cubic Au2MgSc (Fm-3m); DFT (r2SCAN); states at the Fermi level per eV per atom of its element (Sc 3d): 0.94; states at the Fermi level per eV per atom of its element (Au 5d): 0.075
Pb2AsAt (R-3m); r2SCAN+rVV10; states at the Fermi level per eV per atom of its element (Pb 6s): 0.007; states at the Fermi level per eV per atom of its element (Pb 6p): 0.038; states at the Fermi level per eV per atom of its element (As 4s): 0.013; states at the Fermi level per eV per atom of its element (As 4p): 0.063; states at the Fermi level per eV per atom of its element (At 6p): 0.005
orthorhombic CoY3B7 (Cmcm); DFT (r2SCAN); states at the Fermi level per eV per atom of its element (Y 4d): 0.35; states at the Fermi level per eV per atom of its element (Co 3d): 0.56; states at the Fermi level per eV per atom of its element (B 2p): 0.093
orthorhombic ZnPdRhSr2 (Imm2); DFT (r2SCAN); states at the Fermi level per eV per atom of its element (Sr 4d): 0.30; states at the Fermi level per eV per atom of its element (Rh 4d): 0.35; states at the Fermi level per eV per atom of its element (Pd 4d): 0.099; states at the Fermi level per eV per atom of its element (Zn 3d): 0.009
Sr2Cu6Ge2P3 (I4/mmm); DFT (r2SCAN); states at the Fermi level per eV per atom of its element (Sr 4d): 0.19; states at the Fermi level per eV per atom of its element (Cu 3d): 0.12; states at the Fermi level per eV per atom of its element (Ge 4s): 0.034; states at the Fermi level per eV per atom of its element (Ge 4p): 0.46; states at the Fermi level per eV per atom of its element (P 3p): 0.23
tetragonal InRu5Zr2B2 (P4/mbm); DFT (r2SCAN); states at the Fermi level per eV per atom of its element (Zr 4d): 0.48; states at the Fermi level per eV per atom of its element (Ru 4d): 0.89; states at the Fermi level per eV per atom of its element (In 5s): 0.006; states at the Fermi level per eV per atom of its element (In 5p): 0.19; states at the Fermi level per eV per atom of its element (B 2p): 0.098
orthorhombic Pt3BaGeSb (Cmcm); DFT (r2SCAN); states at the Fermi level per eV per atom of its element (Ba 5d): 0.32; states at the Fermi level per eV per atom of its element (Pt 5d): 0.19; states at the Fermi level per eV per atom of its element (Ge 4s): 0.035; states at the Fermi level per eV per atom of its element (Ge 4p): 0.34; states at the Fermi level per eV per atom of its element (Sb 5s): 0.075; states at the Fermi level per eV per atom of its element (Sb 5p): 0.42
rhombohedral Pd2Ba3 (R-3); DFT (r2SCAN); states at the Fermi level per eV per atom of its element (Ba 5d): 0.64; states at the Fermi level per eV per atom of its element (Pd 4d): 0.082
orthorhombic GaPd6La2B (Pmmn); DFT (r2SCAN); states at the Fermi level per eV per atom of its element (La 5d): 0.51; states at the Fermi level per eV per atom of its element (La 4f): 0.064; states at the Fermi level per eV per atom of its element (Pd 4d): 0.18; states at the Fermi level per eV per atom of its element (Ga 4s): 0.019; states at the Fermi level per eV per atom of its element (Ga 4p): 0.68; states at the Fermi level per eV per atom of its element (B 2p): 0.50
monoclinic Ti4MnS8 (C2/m); DFT (r2SCAN); states at the Fermi level per eV per atom of its element (Mn 3d): 0.16; states at the Fermi level per eV per atom of its element (Ti 3d): 0.89; states at the Fermi level per eV per atom of its element (S 3p): 0.074
MgZrMo (P4/nmm); DFT (r2SCAN); states at the Fermi level per eV per atom of its element (Zr 4d): 1.12; states at the Fermi level per eV per atom of its element (Mo 4d): 0.52
tetragonal Ba7Sb3O2 (I4/mmm); r2SCAN+rVV10; states at the Fermi level per eV per atom of its element (Ba 5d): 0.61; states at the Fermi level per eV per atom of its element (Sb 5s): 0.007; states at the Fermi level per eV per atom of its element (Sb 5p): 0.076; states at the Fermi level per eV per atom of its element (O 2p): 0.008
hexagonal GaEu3Na3Sb4 (P63mc); r2SCAN+rVV10; states at the Fermi level per eV per atom of its element (Eu 5d): 0.042; states at the Fermi level per eV per atom of its element (Eu 4f): 0.26; states at the Fermi level per eV per atom of its element (Ga 4s): 0.014; states at the Fermi level per eV per atom of its element (Ga 4p): 0.004; states at the Fermi level per eV per atom of its element (Sb 5s): 0.002; states at the Fermi level per eV per atom of its element (Sb 5p): 0.042
orthorhombic Zn2AuY6 (Immm); DFT (r2SCAN); states at the Fermi level per eV per atom of its element (Y 4d): 0.94; states at the Fermi level per eV per atom of its element (Au 5d): 0.099; states at the Fermi level per eV per atom of its element (Zn 3d): 0.014
tetragonal Rh4RuSc5 (P4/mmm); DFT (r2SCAN); states at the Fermi level per eV per atom of its element (Sc 3d): 0.23; states at the Fermi level per eV per atom of its element (Ru 4d): 0.16; states at the Fermi level per eV per atom of its element (Rh 4d): 0.14
hexagonal iridium monoboride (IrB) (P-6m2); DFT (r2SCAN); states at the Fermi level per eV per atom of its element (Ir 5d): 0.63; states at the Fermi level per eV per atom of its element (B 2p): 0.11
tetragonal AlVMn2 (P4/mmm); DFT (r2SCAN); states at the Fermi level per eV per atom of its element (Mn 3d): 0.16; states at the Fermi level per eV per atom of its element (V 3d): 0.27; states at the Fermi level per eV per atom of its element (Al 3p): 0.15
orthorhombic AgYSi2 (Cmcm); DFT (r2SCAN); states at the Fermi level per eV per atom of its element (Y 4d): 0.34; states at the Fermi level per eV per atom of its element (Ag 4d): 0.046; states at the Fermi level per eV per atom of its element (Si 3p): 0.19
rhombohedral Ir3Hf2Mg2 (R-3m); DFT (r2SCAN); states at the Fermi level per eV per atom of its element (Hf 5d): 0.69; states at the Fermi level per eV per atom of its element (Ir 5d): 0.28
tetragonal Ru2GdGe2 (I4/mmm); DFT (r2SCAN); states at the Fermi level per eV per atom of its element (Gd 5d): 0.55; states at the Fermi level per eV per atom of its element (Gd 4f): 0.033; states at the Fermi level per eV per atom of its element (Ru 4d): 0.61; states at the Fermi level per eV per atom of its element (Ge 4s): 0.034; states at the Fermi level per eV per atom of its element (Ge 4p): 0.18
rhombohedral In3Cu8Y (R3m); DFT (r2SCAN); states at the Fermi level per eV per atom of its element (Y 4d): 0.26; states at the Fermi level per eV per atom of its element (Cu 3d): 0.061; states at the Fermi level per eV per atom of its element (In 5s): 0.047; states at the Fermi level per eV per atom of its element (In 5p): 0.27
orthorhombic Zn2CuIr (Cmmm); DFT (r2SCAN); states at the Fermi level per eV per atom of its element (Ir 5d): 0.38; states at the Fermi level per eV per atom of its element (Cu 3d): 0.047; states at the Fermi level per eV per atom of its element (Zn 3d): 0.013
orthorhombic BiIn5Mg4 (Pmmm); DFT (r2SCAN); states at the Fermi level per eV per atom of its element (In 5s): 0.11; states at the Fermi level per eV per atom of its element (In 5p): 0.40; states at the Fermi level per eV per atom of its element (Bi 6s): 0.044; states at the Fermi level per eV per atom of its element (Bi 6p): 0.48
Ru5Rh (Amm2); DFT (r2SCAN); states at the Fermi level per eV per atom of its element (Ru 4d): 0.72; states at the Fermi level per eV per atom of its element (Rh 4d): 0.69